First-principles data

## Cd2Zn2TeSe2S (space group R3m), 1 + 1 superlattice
DFT-LDA results
remark: doubtful: the gap is so narrow that the bands may be inverted
electron effective mass m*: 0.06 m0

## SnCsBrI2 perovskite (space group P4/mmm)
LAK results
electron effective mass m*: 0.07 m0

## WTeO6 (space group R-3), 1:1 superlattice
DFT (PBEsol) results
electron effective mass m*: 0.65 m0

## GaAlP2 (space group P-4m2), 2:2 superlattice
revPBE results
remark: doubtful
electron effective mass m*: 0.34 m0

## PtSnS4 (space group C2/m)
DFT (PBEsol) results
electron effective mass m*: 0.41 m0

## In2AgNaSe4 (space group I-4), 1:1 superlattice
DFT (PBEsol) results
electron effective mass m*: 0.09 m0

## AlGaAsP (space group Pmm2), 1:1 superlattice
DFT (PBE) results
electron effective mass m*: 0.31 m0

## GeCAs2O (space group Cc)
DFT (PBEsol) results
remark: doubtful
electron effective mass m*: 0.27 m0

## K2ClI (space group R-3m)
DFT (PBE) results
electron effective mass m*: 0.40 m0

## BaSrHf2O6 (space group Fm-3m)
DFT (PBEsol) results
electron effective mass m*: 0.46 m0

## Ga2Al2PAs2Sb (space group Amm2), 1:1 superlattice
DFT (PBE) results
remark: doubtful: the gap is so narrow that the bands may be inverted
electron effective mass m*: 0.07 m0

## PbSnSSe (space group Pmn2_1), 4:4 superlattice
rVV10 results
electron effective mass m*: 0.28 m0

## Al3P2As (space group Cm)
DFT (PBEsol) results
remark: doubtful
electron effective mass m*: 0.32 m0

## matlockite-type BaFBr
DFT-LDA results
electron effective mass m*: 0.51 m0

## rhombohedral AlBiO3 (space group R3c)
DFT (PBEsol) results
electron effective mass m*: 0.40 m0

## HgCdS2 (space group Pca2_1), 2:2 superlattice
r2SCAN meta-GGA results
electron effective mass m*: 0.08 m0